Simulation summary

compound & space group & functional & result & lab value \\
\hline
CsTlHgCl$_{4}$ & P2$_{1}$/m & r2SCAN+rVV10 & EFG tensor eigenvalue V$_{zz}$ for Cs -1.27 ×10²¹ V/m²; EFG asymmetry parameter η at the Cs site 0.73; size of the Cs NMR quadrupolar coupling C$_{Q}$ 0.105 MHz; max. NQR freq. (Cs) 0.021 MHz; EFG tensor eigenvalue V$_{zz}$ for Tl -8.83 ×10²¹ V/m²; EFG asymmetry parameter η at the Tl site 0.29 & - \\
Ba2RhAgGa & P4/nmm & r²SCAN & shortest Rh–Ga bond length 2.53 Å; shortest Ba–Ag bond length 3.24 Å; shortest Ba–Rh bond length 3.35 Å & - \\
Pd2SbO6 & P42/mnm & r²SCAN & EFG tensor eigenvalue V$_{zz}$ for Sb 5.07 ×10²¹ V/m²; EFG asymmetry parameter η at the Sb site 0.78; size of the Sb NMR quadrupolar coupling C$_{Q}$ 66.6 MHz; max. NQR freq. (Sb) 18.3 MHz & - \\
HfTaCAs & P6$_{3}$mc & r²SCAN & interband imaginary permittivity ε″ at 0.5 eV 56; interband imaginary permittivity ε″ at 0.75 eV 44; interband imaginary permittivity ε″ at 1 eV 37; interband imaginary permittivity ε″ at 1.25 eV 32; interband imaginary permittivity ε″ at 1.5 eV 28; interband imaginary permittivity ε″ at 2 eV 18 & - \\
KCaCuH$_{4}$ & P2$_{1}$/m & r²SCAN & E$_{f}$ -0.42 eV atom⁻¹ & - \\
CaRu2Ga3 & P6/mmm & r²SCAN & Ru 4d PDOS per atom integrated over occupied states 7.5; mean energy of the filled ruthenium 4d states measured from the Fermi level -2.37 eV; Ga 4s PDOS per atom integrated over occupied states 1.1; mean energy of the filled gallium 4s states measured from the Fermi level -7.15 eV; Ga 4p PDOS per atom integrated over occupied states 2.2; mean energy of the filled gallium 4p states measured from the Fermi level -3.82 eV & - \\
La$_{2}$Pt$_{3}$Zn & Fmmm & r²SCAN & Zn 3d PDOS per atom integrated over occupied states 9.9; mean energy of the filled zinc 3d states measured from the Fermi level -7.51 eV & - \\
La$_{2}$Pd$_{4}$GaP$_{3}$ & P$\bar{4}$m2 & r²SCAN & density of states at the Fermi level 0.40 per eV per atom & - \\
Y$_{8}$CoAg$_{2}$ & Cm & r²SCAN & product of resistivity and electron mean free path along the least favourable axis 55.2 ×10⁻¹⁶ Ω m²; charge-current spin polarization P$_{j}$ 4 % & - \\
La2Mg4RuIr & Amm2 & r²SCAN & La 5d PDOS per atom integrated over occupied states 2.6; mean energy of the filled lanthanum 5d states measured from the Fermi level -2.08 eV; La 4f PDOS per atom integrated over occupied states 0.2; mean energy of the filled lanthanum 4f states measured from the Fermi level -1.57 eV; Ru 4d PDOS per atom integrated over occupied states 7.8; mean energy of the filled ruthenium 4d states measured from the Fermi level -1.87 eV & - \\
Ni9O10 & P-1 & r2SCAN+U shifted to the HSE06 gap & refractive index n for 589 nm light polarised at 13° to the c axis 2.47; refractive index n at 21° from [100] (λ = 589 nm) 2.98; 589 nm refractive index along an indicatrix axis inclined at 34° to b 3.28 & - \\
Tl3TaSe4 & I-43m & r2SCAN+rVV10 shifted to the HSE06 gap & static index of refraction (electronic only) 2.76; ion-clamped dielectric constant 7.63; refractive index at 589 nm 3.07; Abbe number 6.4; E$_{onset}$ (direct absorption, α = 1/μm) 2.92 eV; computed absorption onset relative to the band gap 0.15 eV & - \\
Ca$_{2}$Pd$_{3}$Ag & P6$_{3}$/mmc & r²SCAN & N_3d(E$_{F}$) of Ca in states/(eV·Ca atom) 0.27; N_4d(E$_{F}$) of Pd in states/(eV·Pd atom) 0.23; N_4d(E$_{F}$) of Ag in states/(eV·Ag atom) 0.059 & - \\
CaLuCuSe$_{3}$ & Cmcm & r²SCAN & shortest Cu–Se bond length 2.42 Å; shortest Lu–Se bond length 2.80 Å; shortest Ca–Se bond length 2.98 Å & - \\
Cr$_{3}$MnAs$_{4}$ & P2/m & r²SCAN & shortest Cr–As bond length 2.57 Å; shortest Mn–As bond length 2.59 Å & - \\
Ta$_{4}$AlGeC$_{2}$ & P$\bar{6}$m2 & r²SCAN & bandwidth of hyperbolic dispersion 0.00 eV; mean interband ε″ (800–2500 nm) 33 & - \\
Ag3Au2Zn3 & Pmmm & r²SCAN & shortest Ag–Zn bond length 2.70 Å; shortest Au–Zn bond length 2.71 Å; shortest Ag–Ag bond length 2.82 Å & - \\
K$_{3}$Au$_{5}$Tl & Imma & r²SCAN & CIE 1976 lightness 77; a* (CIELAB colour) 4; colour coordinate b* 0.00; CIE 1976 a,b chroma 4 & - \\
C$_{20}$H$_{18}$Br$_{4}$Cl$_{2}$I$_{2}$N$_{2}$O$_{2}$ & P$\bar{1}$ & r2SCAN+rVV10 & EFG tensor eigenvalue V$_{zz}$ for O -17.6 ×10²¹ V/m²; EFG asymmetry parameter η at the O site 0.21; size of the O NMR quadrupolar coupling C$_{Q}$ 10.9 MHz; max. NQR freq. (O) 3.25 MHz; EFG tensor eigenvalue V$_{zz}$ for N -1.46 ×10²¹ V/m²; EFG asymmetry parameter η at the N site 0.61 & - \\
Rb$_{4}$Sr$_{3}$UO$_{8}$ & R$\bar{3}$m & r²SCAN & O 2p PDOS per atom integrated over occupied states 5.1; band center ε_2p − E$_{VBM}$ of occupied O states -2.16 eV & - \\
CdSbO$_{2}$Cl & P2$_{1}$/m & r²SCAN & E$_{f}$ -1.43 eV atom⁻¹ & - \\
FeCo$_{2}$Pt$_{6}$ & Fmmm & r²SCAN & μ_Fe 3.42 μ_B; μ_Co 2.19 μ_B & - \\
Sr$_{2}$CaPbSe$_{4}$ & P2/m & r2SCAN+rVV10 & E$_{f}$ -1.93 eV atom⁻¹ & - \\
Rb$_{3}$KTl$_{2}$I$_{6}$ & C2/m & r2SCAN+rVV10 & m*$_{DOS}$ (electrons) 0.65 m0; N$_{c}$ at 300 K 1.3e+19 cm^-3; E$_{CB2}$ − E$_{CB1}$ 0.79 eV; m$_{h}$ 5.0 m0; valence-band density-of-states effective mass 9.2 m0; effective density of states for holes at T = 300 K 7e+20 cm^-3 & - \\
Sc2Zn3In3 & P-6m2 & r²SCAN & average Bader volume of Sc 12.4 Å^3; average Bader volume of Zn 19.4 Å^3; average Bader volume of In 24.3 Å^3 & - \\
C$_{17}$H$_{9}$Cl$_{2}$NO$_{3}$Zn & P$\bar{1}$ & r2SCAN+rVV10 & m$_{h}$ at 3° to [100] 2.2 m0; hole effective mass m$_{h}$* at 5° from [010] 7.2 m0; m* of holes at 5° from the normal to (001) 21 m0 & - \\
KCeAgS3 & Cmcm & r2SCAN+rVV10 & volume per atom 24.7 Å³ per atom & - \\
TiPdIn$_{2}$ & P4/mmm & r²SCAN & E$_{f}$ -0.41 eV atom⁻¹ & - \\
NaB(OH)$_{4}$ & P2$_{1}$/c & r2SCAN+rVV10 & shear modulus G 11.6 GPa; Young's modulus 31.1 GPa; ν 0.34; mass density 2.02 g cm⁻³; bulk modulus B 32.0 GPa; Ranganathan–Ostoja-Starzewski anisotropy index 3.4 & NaB(OH)4 (P-1): density = 1.91 g/cm³ (293 K) \\
YZn$_{3}$Ga & I4mm & r²SCAN & ω$_{p}$ 6.14 eV; root-mean-square Fermi velocity 8.71 ×10⁵ m/s; ρ$_{0λ}$ product 12.4 ×10⁻¹⁶ Ω m²; min. plasma freq. 5.83 eV; maximum plasma frequency 6.72 eV; ρ$_{0λ}$ along the best axis 10.6 ×10⁻¹⁶ Ω m² & - \\
C$_{19}$H$_{14}$FN$_{3}$O$_{3}$ & P$\bar{1}$ & r2SCAN+rVV10 & E$_{f}$ -0.09 eV atom⁻¹ & - \\
Hf$_{2}$VPd & P4/mmm & r²SCAN & net magnetization 0.00 μ_B/atom & - \\